Computed values

DD-RSH-CAM run on MgAl2O4 spinel, W replacing Al finished: distance from the W atom to its nearest neighbour, O (charge +3) = 1.89 Å, displacement of the W atom from the lattice site (charge +3) = 0.00 Å, distance from the W atom to its nearest neighbour, O (charge +2) = 1.90 Å, displacement of the W atom from the lattice site (charge +2) = 0.00 Å, distance from the W atom to its nearest neighbour, O (charge +1) = 2.00 Å, displacement of the W atom from the lattice site (charge +1) = 0.00 Å
DD-RSH-CAM run on rhombohedral LaAlO3, W interstitial defect (remark: the guest may have taken a host atom's site) finished: distance from the W atom to its nearest neighbour, O (charge +6) = 1.80 Å, distance from the W atom to its nearest neighbour, O (charge +5) = 1.88 Å, distance from the W atom to its nearest neighbour, O (charge +4) = 1.95 Å